Simulation summary

The (100) surface of SrRh2Ga2 (I4/mmm) (6.5 Å film) was studied in DFT-r2SCAN, where its mean NN distance equals 2.593 angstrom, its separation of the film's two opposite outermost atomic planes equals 4.448 angstrom and its closest atom–atom distance equals 2.383 angstrom.

The (001) surface of monoclinic Nb$_{4}$TaSe$_{2}$S$_{2}$ (C2/m, No. 12) (film thickness 6.9 Å) was studied in DFT-r2SCAN, where its mean NN distance equals 2.562 angstrom, its separation of the film's two opposite outermost atomic planes equals 4.922 angstrom and its closest atom–atom distance equals 2.492 angstrom.

The (001) surface of monoclinic Mo$_{2}$Nb$_{6}$Ta (C2/m, No. 12) (film thickness 9.2 Å) was studied in DFT-r2SCAN, where its mean NN distance equals 2.699 angstrom, its separation of the film's two opposite outermost atomic planes equals 7.755 angstrom and its closest atom–atom distance equals 2.593 angstrom.

A sheet of IrPS3Se (C2/m) (1 layer) was studied in HSE06+D3, where its mean NN distance equals 2.132 angstrom, its distance between the outermost atomic planes equals 3.349 angstrom, its cell parameter a equals 7.394 angstrom and its lattice parameter b equals 11.34 angstrom.